Calculated properties

With r2SCAN+rVV10, we obtain for ordered CdTe0.2S0.8 in P3m1 a volume of 27 Å³/atom.
Calculations on C8F8(1 0 0) surface in I4_1/a with the study of adsorption in HSE06+D4 (starting from r2SCAN+rVV10's structures) yield an adsorption energy of H by HSE06+D4 of 0.80 eV.